monoclinic Cl2 O2 Sn2 Zn1 [C2/m] | SevenNet-l3i5 (machine-learned potential) | modulus of rigidity (Hill average) 9.84 GPa | E_Hill 25.41 GPa | Poisson's ratio ν_H in the Hill approximation 0.291 | longitudinal sound velocity v_l (polycrystalline) 2.703 km s⁻¹ | polycrystalline shear wave velocity 1.467 km s⁻¹ | Debye characteristic temperature from elastic data 176.5 K
tetragonal Cl5 S1 Tl2 V1 [I4mm] | PET-MAD-S 1.6 (machine-learned potential) | modulus of rigidity (Hill average) 12.51 GPa | E_Hill 31.47 GPa | stiffness matrix element C11 47.86 GPa | stiffness matrix element C12 4.60 GPa | stiffness matrix element C13 14.91 GPa | stiffness matrix element C33 31.08 GPa
cubic Ca1 Na1 Sn1 Tl1 [F-43m] | PBEsol | modulus of rigidity (Hill average) 24.22 GPa | E_Hill 58.39 GPa | stiffness matrix element C11 61.65 GPa | stiffness matrix element C12 18.71 GPa | stiffness matrix element C44 26.26 GPa | Poisson's ratio ν_H in the Hill approximation 0.205
tetragonal Ru1 Ti4 [I4/m] | SevenNet-0 (machine-learned potential) | modulus of rigidity (Hill average) 24.12 GPa | E_Hill 68.20 GPa | stiffness matrix element C11 155.8 GPa | stiffness matrix element C12 106.8 GPa | stiffness matrix element C13 124.4 GPa | stiffness matrix element C33 172.2 GPa